Calculated properties

MoBr₄* scission to MoBr₃* + Br* on Si-terminated Mo₃Si (110) precovered by 7.4 Br nm⁻² (surface cell area 1.35 nm²) was studied in rev-vdW-DF2, where its Mo-Br separation at the saddle point for the dissociating bond equals 3.41 angstrom, its absolute value of the transition-state imaginary frequency, frozen slab equals 50 cm-1, its net charge on the adsorbate at the saddle point (Bader partitioning) equals -0.86 e and its ZPE correction to Ea,fwd equals 0.01 eV.
A surface Hf atom (bonded to 3 O and 4 F, and to N of the adsorbate; 2.6 Å below the adsorbate-free surface's top heavy atom) beside intact adsorbed SiMe2(NMe2)2 on non-crystalline HfO₂ carrying 6.7 fluorine atoms per nm² of surface (adsorption density 0.84 nm⁻²) was studied in r2SCAN ΔSCF on r2SCAN+rVV10 geometries (remark: its lab check passed, but had no case like this; one small patch, and a learned potential made the glass; the surface is metastable, as it has a lower form; its calibration, in a metal, may not carry over; less sure for a transition metal in a compound), where its binding energy Eb of the hafnium 4f7/2 level with respect to the vacuum level of the surface without adsorbates (calibrated to one measured line) equals 22.71 eV.
An O atom (in C4H10AlO; bonded to C and Al) of the adsorbed product of the step Ge-H* + AlMe2(OiPr) → Ge-AlMe(OiPr)* + CH4 on (2×1)-reconstructed Ge(100) surface with each dimer atom capped by one H (adsorption density 0.78 nm⁻²) was studied in PBEsol ΔSCF on r2SCAN+rVV10 geometries (remark: its lab check passed, but had no case like this; the product may have lower forms), where its binding energy Eb of the oxygen 1s level with respect to the vacuum level of the surface without adsorbates (calibrated to one measured line) equals 535.87 eV.
antipolar orthorhombic (Pbca) ZrO2 with Ce on 12.5% of the cation sites (clamped to the polar phase's (001) plane at 0% biaxial strain, in its own lowest orientation, one quasi-random Zr28Ce4O64 cell) was studied in r2SCAN+rVV10, where its volume per cation equals 34.54 Å³ and its mean in-plane stress (tensile positive) equals -0.5 GPa.
Within hybrid DFT (HSE06), oxygen vacancy near the a-HfO₂/a-In₂O₃ interface (0.6 Å from interface 1 in a-In₂O₃, coordinated by 1 Hf and 2 In) (remark: one site in one model; one charge is only metastable; the glass itself may hold the carrier; a lower state of another sort isn't counted; a lower structure may be missing; this method missed its lab check) is found to have a (+2/+1) charge transition level above the a-In₂O₃ VBM of 2.83 eV, a trap level (+2/+1) below EC of a-In₂O₃ of -0.79 eV, a (+2/+1) charge transition level above the a-HfO₂ VBM of 3.12 eV, a trap level (+2/+1) below EC of a-HfO₂ of 2.44 eV, a (+2/0) charge transition level above the a-In₂O₃ VBM of 2.36 eV and a trap level (+2/0) below EC of a-In₂O₃ of -0.32 eV.
Within r2SCAN+rVV10, the reaction N-H* + Al(OMe)3 → N-Al(OMe)2* + MeOH (first ligand exchange) on β-Si₃N₄(0001) (NH₂: 6.0/nm², NH: 6.0/nm²) (1.50 nm² supercell) (remark: this method missed its lab check on barriers; a higher saddle may lie on the way; a lower path may exist) is found to have an activation energy Ea measured from the adsorbed state of 1.45 eV, a barrier height measured from the separated reactants of -0.69 eV and an E(TS) − E(adsorbed products) of 0.71 eV.
Within ωB97X-D3(BJ), the protonolysis reaction Rh(CH₃O)Cl₂(g) + CH₃OH(g) → Rh(CH₃O)₂Cl(g) + HCl(g) is found to have a distance between the newly bonded Rh and O atoms in the first product of 1.81 angstrom, a MBO of the newly formed Rh–O bond in product 1 of 0.96, a Hirshfeld charge q(Rh) in the first product of 0.52 e, a distance between the newly bonded H and Cl atoms in the second product of 1.28 angstrom and a Mayer bond index for the H-Cl bond formed in the second product of 0.99.
The Hᵢ defect in BN in #216 (spin state with total moment 0 μB for defect charge +1 and 1 μB for defect charge 0) was studied in HISS (remark: such barriers missed their lab check, and real ones can be far lower), where its classical electron capture barrier at charge +1 from the configuration coordinate diagram equals 0.69 eV and its nonradiative electron capture barrier in the Marcus approximation, charge state +1 before capture equals 0.36 eV.
the P-covered (7.9 atoms/nm²), Al/Rh-terminated RhAl(110) surface with one H adatom added (surface cell area 1.01 nm²) was studied in RPBE//rev-vdW-DF2 (remark: the same calculation in rev-vdW-DF2 missed its lab check on clean surfaces; the surface itself rearranges; the layer rearranges into a lower form than its reference; the search may have missed a lower arrangement of the layer), where its ΔE_form, H₂(g) reference equals 0.08 eV and its ΔE_ads relative to the clean surface (positive = weaker adsorption) equals 0.45 eV.
An ordered monolayer of the amine C12H27N (R-NH2 → RNH2*, R = dodecyl) on adsorbate-free Ag(111) surface (5.56 molecules per square nanometre, with 2 in the computational cell) was studied in optB88-vdW on rev-vdW-DF2 geometries (remark: not checked against measurements; noisy by about 0.05 eV), where its bare-surface work function Φ0 equals 4.79 eV.
An O atom (neighbours Zn at 1.94 Å (which has 4 O), In at 2.08 Å (6 O), In at 2.21 Å (6 O), In at 2.28 Å (6 O); 2.69 Å from the defect) at interstitial H (charge -1; as H on metal; nearest metals In at 1.8 Å, Zn at 2.0 Å, Ga at 2.7 Å, In at 2.8 Å and Zn at 2.9 Å) in In-Ga-Zn oxide (amorphous, 3:1:2 metal atomic ratio) was studied in DFT (r2SCAN) (remark: such values missed their lab check; a learned potential made the glass; usually not the lowest form at this charge; includes a lasting rearrangement of the glass; the sign means little, as η is near 1), where its electric quadrupole coupling constant C_Q of the O-17 nucleus equals -2.64 MHz and its quadrupole asymmetry parameter η equals 0.93.
Y on Hf's site next to interstitial H in HfZrO4 in Pc (polar orthorhombic phase, Hf and Zr in alternate (001) planes, charge -2, atom: Hf with 7 O at 2.08 to 2.37 Å and 1 H at 2.09 Å, 2.1 Å from the defect) was studied in DFT (r2SCAN), where its ground-state Bader charge of Hf equals 2.60 e and its Δq_Bader(Hf) relative to the pristine bulk equals -0.06 e.
Within harmonic transition-state theory on optB88-vdW//rev-vdW-DF2, the reaction Ir(C2H4)2(acac)* → Ir(CH3C(O)CC(CH3)O)(C2H4)2* + H* on Ir(211) precovered with 7.7 NH per nm² (1.82 nm² cell, acac: acetylacetonate) (remark: the same calculation in rev-vdW-DF2 missed its lab check on clean surfaces' barriers; the barrier may be far too high, as the path may not begin at the reactant's lowest pose; may be too fast, as any rise to the separated fragments isn't counted) is found to have a log10(kf/s⁻¹) at 200 °C of -8.9, a log10(kf/s⁻¹) at 300 °C of -5.3, a log10(kf/s⁻¹) at 400 °C of -2.8 and a log10 of the unblocked reaction probability per gas-surface encounter at 300 °C (no blocking by the layer) of -9.6.
The Pt_Si defect in 4H-SiC in #186 (4H polytype, charge 0, spin 1, on the hexagonal site of Si, about Cs symmetry, nucleus: Pt with 4 C at 2.03 to 2.09 Å, part of the defect and with the most spin) was studied in DD-PBE0 on HSE06 geometries (remark: the ground state is unsure), where its integrated spin magnetization in the atom's Voronoi volume equals 0.641 electrons.
Within r2SCAN on HSE06 geometries, the (Ca_Ga–Hᵢ) defect complex in wurtzite GaN in #186 (charge +1, spin 1/2, about C1 symmetry, nucleus: Ga with 4 N at 1.92 to 1.96 Å, 1.96 Å from the atom with the most spin) is found to have a ⁶⁹Ga quadrupole coupling constant of 15.5 MHz and an integrated spin magnetization in the atom's Voronoi volume of -0.006 electrons.
Within DFT (r2SCAN), the W_Al defect in normal spinel MgAl₂O₄ is found to have a QTAIM charge of the W atom with the defect in the +3 charge state of 3.20 e, a QTAIM charge of the W atom with the defect in the +2 charge state of 2.82 e, a QTAIM charge of the W atom with the defect in the +1 charge state of 2.38 e, a QTAIM charge of the W atom with the defect in the 0 charge state of 1.88 e and a QTAIM charge of the W atom with the defect in the -1 charge state of 1.33 e.
a BaTiO₃–CaTiO₃ perovskite superlattice with (110) orientation (1 and 1 cation planes in turn, stress-free, space group Amm2, pseudocubic axes a ≤ b) was studied in PBEsol on r2SCAN+rVV10 geometries (remark: not checked against measurements; functionals give different forms of the perovskite cell), where its mean Ti Born charge Z* parallel to a equals 6.44 e, its mean titanium dynamical effective charge along the b axis equals 4.53 e, its Born effective charge along c averaged over all Ti ions equals 6.42 e, its mean O Born charge Z* parallel to a equals -3.00 e, its mean oxygen dynamical effective charge along the b axis equals -2.46 e and its Born effective charge along c averaged over all O ions equals -3.01 e.
aqueous Sc-O scission with HCl as the etching species (ScCl₂(H₂O)-OSc(OH)₂(H₂O) cluster for Sc₂O₃) (microsolvated by 3 additional H2O, c(preassociated etchant) = 1 mol/L, entering ligand first adds to the metal center) was studied in LC-ωPBE-D3(BJ)/SMD//B3LYP-D4 (remark: this method missed its lab check; includes the metal's uptake of water; the metal may hold too few waters; forms with a further bridge, which can be much lower, were left out), where its ΔG of the reactant complex vs. separated reactants (25 °C) equals -116.1 kJ mol⁻¹, its ΔG‡(TS1) vs. separated reactants (Sc–Cl formation, 25 °C) equals -100.8 kJ mol⁻¹, its relative Gibbs energy ΔG of the intermediate (bond uncleaved, incoming non-water group bound to the metal, 25 °C, separated reactants as zero) equals -140.8 kJ mol⁻¹, its free energy of the second transition state (Sc–O bond breaking) relative to the isolated reactants at 25 °C equals -82.3 kJ mol⁻¹ and its product-complex free energy at 25 °C, referenced to the free reactants equals -107.6 kJ mol⁻¹.
Ti(H₃SiO₄)(H₂O)₅²⁺ (aq) (octahedral, doublet, ligand bound by 1 O, protonated at O ×3; ligand, in any protonation state: silicate) was studied in B3LYP-D4/C-PCM with no outer waters, where its r(O–H) for the most positive H equals 0.972 angstrom, its zero-point energy equals 448.4 kJ mol⁻¹ and its coordination number of Ti equals 6.
Within harmonic transition-state theory on optB88-vdW//rev-vdW-DF2, the reaction HCOOH* → HCOO* + H* on Rh(111) precovered with 1.9 acac per nm² (1.57 nm² cell, acac: acetylacetonate) (remark: the same calculation in rev-vdW-DF2 missed its lab check on clean surfaces' barriers) is found to have a log10(kf/s⁻¹) at 200 °C of 11.7, a log10(kf/s⁻¹) at 300 °C of 11.9, a log10(kf/s⁻¹) at 400 °C of 12.1 and a common logarithm of the rate constant of the back reaction in s⁻¹ per site, at 300 °C and unit coverages of 7.3.
Within transition-state theory on RPBE//r2SCAN+rVV10, the reaction OH* + tBuOH → OtBu* + H2O (surface group's replacement) on α-cristobalite SiO2(101) with 4.9 single silanols per nm² (1.63 nm² cell) (remark: not checked against measurements) is found to have a log10(k/s⁻¹) from the adsorbed state at 100 °C of -12.8, a log10(k/s⁻¹) from the adsorbed state at 200 °C of -7.4, a log10(k/s⁻¹) from the adsorbed state at 300 °C of -3.9 and a log10(k/s⁻¹) from the adsorbed state at 400 °C of -1.4.
Within harmonic transition-state theory on RPBE//rev-vdW-DF2, CH₃N(CH₃)CH₂CH₂N(ads) → CH₃N(CH₂)CH₂CH₂N(ads) + H(ads) on Al-terminated Ni₂Al₃(101̄1) is found to have a log10(kf/s⁻¹) at 200 °C of -1.1, a log10(kf/s⁻¹) at 300 °C of 1.4, a log10(kf/s⁻¹) at 400 °C of 3.1 and a common logarithm of the rate constant of the back reaction in s⁻¹ per site, at 300 °C and unit coverages of -4.2.
Within DFT (r2SCAN), an intact Si–N bond near the interface between Si₂N₂O and Si(001) (2.2 Å into the amorphous Si2N2O from interface 1, total charge 0, reaction: Si-N + H2 → Si-H + H-N) (remark: one path at one site in one model; the top is that of the reactants' approach, before the bond breaks; not checked against measurements) is found to have a saddle-point energy relative to the neutral site and H₂ at infinite separation of 1.60 eV.
A Zn atom (neighbours O at 1.85, 1.97, 2.05 and 2.29 Å; nearest metal Zn at 2.67 Å; 2.03 Å from the defect) at an O vacancy (charge +2; the missing O was bonded to 4 Zn; nearest metals Zn at 1.9 Å, Zn at 2.0 Å, Zn at 2.1 Å, Zn at 2.9 Å and Zn at 3.3 Å) in a-In-Zn-O (cation ratio In:Zn = 1:5) was studied in LAK ΔSCF on r2SCAN geometries (remark: not checked against measurements; a learned potential made the glass; without the cell's charged background, about 0.2 eV higher per unit of positive charge), where its Zn 2p XPS binding energy shift vs. the mean over Zn atoms in the defect-free film equals 0.49 eV.